Crystal  System  Functional  Remark  Result
gaseous CH2FI  name: fluoroiodomethane  binary-encounter-Bethe (BEB) theory on G0W0 levels//ωB97X-D3(BJ)  not checked against measurements  electron energy at the peak of the ionisation cross section 70 eV
AlF<sub>3</sub>* → AlF<sub>2</sub>* + F* on the Al-terminated Ni<sub>2</sub>Al<sub>3</sub>(10-11) surface  -  optB88-vdW//rev-vdW-DF2  this method puts whole depositions too far uphill  ΔE<sub>r</sub> (each adsorbed species calculated separately) 0.41 eV